First-principles data

Cr2Rh3Zn (space group P4/mmm), (110) surface, 4.2 Å film
functional: r2SCAN
net moment: 1.0 μB per atom

orthorhombic cobalt silicide Co3Si (space group Cmcm)
functional: r2SCAN
net moment: 0.8 μB per atom

tetragonal sodium lithium chromium oxide NaLi2CrO4 (space group I-42m), (100)-oriented surface, 5.0-Å-thick slab
functional: HSE06
net moment: 0.1 μB per atom

monoclinic potassium iron nickel chloride K2FeNiCl6 (space group C2)
functional: PBEsol+SOC
net moment: 0.6 μB per atom

Ti3Co2Cu, (110) film, about 8 Å thick, with Ir for the outermost Co
functional: HSE06
net moment: 0.1 μB per atom

WIrCo2 (space group Cmcm), (010) surface, 8.9 Å film
functional: PBEsol
net moment: 0.2 μB per atom

rhombohedral copper molybdenum chloride Cu2MoCl6 (space group R-3)
functional: PBEsol+SOC
net moment: 0.2 μB per atom

orthorhombic vanadium carbide V3C (space group Pmmn), (100)-oriented surface, 8.3-Å-thick slab
functional: PBEsol
net moment: 0.2 μB per atom